{"formula": "RuCoNiSi₆", "sg": "P3m1", "case": "under biaxial strain of +0.75% in the (0001) plane", "xc": "LDA", "density of states within about 0.2 eV of the Fermi energy [states/eV per atom]": 0.338}
{"formula": "Sn₃SSe₂", "sg": "P3̄m1", "xc": "LDA", "formation energy [eV/atom]": -0.4}
{"formula": "NaWO3", "sg": "Pm-3m", "xc": "r2SCAN+D3(BJ)", "theoretical energy band gap [eV]": 0.0}
{"formula": "InVC₂", "sg": "P3m1", "case": "P3m1 site ordering, fraction of unlike pairs = 50%", "xc": "SevenNet-l3i5 (machine-learned potential)", "remark": "doubtful: a label or description may not fit the structure that was computed", "formation energy [eV/atom]": 0.7}
{"formula": "SnGeSi5C5", "sg": "Cm", "case": "+2% biaxial strain in the (001) plane, other dimensions held", "xc": "r²SCAN", "mean nearest-neighbour distance [Å]": 1.874, "minimum distance from Si to its nearest neighbors [Å]": 1.762, "longest Si–neighbour distance in the first coordination sphere [Å]": 1.949}
{"formula": "cubic SrTiO₃", "case": "under 6 GPa pressure", "xc": "PBE0", "theoretical energy band gap [eV]": 4.1, "measured": "SrTiO3 (cubic perovskite, Pm-3m) at ambient pressure: band gap 3.3 eV (indirect, approximate)"}
{"formula": "RbBiO₂", "sg": "R3̄m", "xc": "PBE+D3(BJ)", "volume [A^3/atom]": 19}
{"formula": "BaAl₂HfO₆", "sg": "P4/mmm", "xc": "PW91", "volume [A^3/atom]": 11}